DFT results

Crystal  Symmetry  System  Theory  net Bader charge of bromine [e]  Bromine atomic volume V from Bader partitioning [Å³]
W  Pm-3n  Br at a vacancy trap site, the lowest of the inequivalent W sites, Br next to 10 W  r²SCAN  -0.69  16.4